Computed values

PBEsol run on Ge2PBr, two-dimensional structure, +1% biaxial strain in its plane finished: mean NN distance = 2.481 Å, vertical distance between the top and bottom atoms = 8.412 Å, shortest Br nearest-neighbour distance = 2.662 Å, longest Br bond length in the first coordination shell = 2.662 Å
MACE-MPA-0 (machine-learned potential) run on KAl2TaO6 (P4mm) finished: lowest zone-center optical phonon frequency (negative if imaginary) = -62.86 cm⁻¹
LDA run on NiClI (R3m), at 1 GPa (remark: without LO-TO splitting) finished: highest phonon wavenumber at q = 0 (without LO–TO splitting) = 237 cm⁻¹
LDA run on Cd2ZnS2Se (Cm) finished: volume = 23.1 Å³/atom
LDA run on ordered KTa0.5Nb0.5O3 (R3m), -1.5% biaxial strain in the (0001) plane finished: total energy per atom referenced to zero strain = 6.348 meV atom⁻¹, average of the two in-plane principal stresses (tension taken as positive) = -5.486 GPa
r2SCAN+D3(BJ) run on WSSe (R3m) (remark: doubtful) finished: volume = 19.2 Å³/atom
PBEsol run on cubic strontium hafnium oxide finished: volumetric mass density = 7.607 g/cm³, mean NN distance = 2.216 Å, cell parameter a = 4.093 Å, average of the 6 shortest interatomic distances from the Hf site = 2.046 Å [observed: a = 4.08 Å (E2_1 (perovskite type), listed as cubic, diffraction); SrHfO3 (perovskite): density 7.74 g/cm³ (from unit-cell volume)]
r2SCAN run on TiRuO3 (R3c), -2% biaxial strain in the (0001) plane finished: lattice strain Δd/d0 of the (0001) planes = 2.518 %